Calculated properties

crystal & space group & method & remark & ΔH$_{mix}$ relative to FePt$_4$ (I4/m) and FePd$_4$ (I4/m) [meV per atom] \\
\hline
FePd$_2$Pt$_2$ & Cm & LDA & doubtful: it includes the strain energy of another functional's geometry & -12.54 \\